First-principles data

r2SCAN with HSE06 band edges gives the H_i defect in α-Zn2V2O7 a photoluminescence linewidth at 300 K for recombination of a valence-band hole with the defect in charge state 0 of 0.63 eV. r2SCAN with HSE06 band edges gives the V_Ca defect in CaMgSi2O6 diopside a spectral width of the emission at T = 300 K (e⁻ capture, initial q = -1) of 0.85 eV. r2SCAN+rVV10 with HSE06 band edges predicts that the O_P defect in ordered In0.875Al0.125P (space group F-43m) (atomic position 16e: 0.88, 0.88, 0.88) has a photoluminescence linewidth at 300 K for recombination of a valence-band hole with the defect in charge state 0 of 0.19 eV. r2SCAN with HSE06 band edges predicts that the Zn_Ga defect in defect chalcopyrite ZnGa2S4 (space group I-4) (crystallographic site 2b, atomic coordinates (0, 0, 0.5)) (remark: further charges may be stable) has a spectral width of the emission at T = 300 K (e⁻ capture, initial q = 0) of 0.40 eV. r2SCAN+rVV10 with HSE06 band edges gives As vacancy in monoclinic SiAs (space group C2/m) (site 4i at 0.35 0 0.95) (remark: further charges may be stable) a spectral width of the emission at T = 300 K (e⁻ capture, initial q = 0) of 0.23 eV. r2SCAN with HSE06 band edges predicts that Li on Sr's site in SrAl2O4 (space group P21) (site 2a at 0.2 0 0.03) (remark: further charges may be stable) has a spectral width of the emission at T = 300 K (e⁻ capture, initial q = 0) of 0.75 eV. HSE06 predicts that the Cr_Li defect in ordered LiTa0.25Nb0.75O3 (space group R3) (crystallographic site 3a located at 0, 0, 0.5) (remark: further charges may be stable) has a spectral width of the emission at T = 300 K (e⁻ capture, initial q = +3) of 0.75 eV. r2SCAN with HSE06 band edges gives the F_O defect in smithsonite (ZnCO3) a photoluminescence linewidth at 300 K for recombination of a valence-band hole with the defect in charge state 0 of 1.08 eV.